Simulation summary

Task: estimate the GGA-PBEsol result for BaCuMnSe3 (space group Cmcm, #63).
Answer: bulk modulus B0 56 GPa

Task: estimate the PET-OMat-S (machine-learned potential) result for the (101) SrLa3Zn2 surface (space group P4/mmm, #123) (7.2 Å slab).
Answer: surface energy 0.59 J/m2

Q: What does r2SCAN+rVV10 give for the point defect Bi_{Sn} in ordered Sn0.25Ge0.25Si0.5O2 (space group P2, #3) (sublattice concentration 1/4)?
A: The M_tot per cell is 1 Bohr magnetons and the maximum spin magnetic moment on a single atom is 0.139 Bohr magnetons.

Q: What does r2SCAN+rVV10 give for LiTl2TiCl6 (space group R-3, #148)?
A: The spin polarisation in the vicinity of the Fermi level is 100 % and the maximum spin magnetic moment on a single atom is 0.879 Bohr magnetons.

Q: What does GGA-PBEsol give for the (110) NbRhAl2 surface (space group P4/mmm, #123) (6.2 Å slab)?
A: The electron work function is 4.44 eV.

Q: What does WC give for the point defect Fe_{Cu} (site 1 of 5) in Co3Ni2Cu5 (space group P3m1, #156) (20% Fe substitution)?
A: The DOS within ~0.4 eV of EF is 0.853 states/eV per atom, the spin polarisation in the vicinity of the Fermi level is -55.41 %, the M_tot per cell is 8.479 Bohr magnetons and the maximum spin magnetic moment on a single atom is 2.495 Bohr magnetons.

Task: estimate the r²SCAN result for the point defect V_{Rb}^0 in Rb2TaSCl5 (space group I4mm, #107) (calculated in a cell of 36 atoms).
Answer: theoretical widest DOS gap near the Fermi level EF 2.542 eV and theoretical HOMO-LUMO energy gap ΔEHL 0.000 eV

Q: What does GGA-PBEsol give for CsRbPdH2 (space group Cmcm, #63) (remark: doubtful)?
A: The low-frequency dielectric constant is 10.5.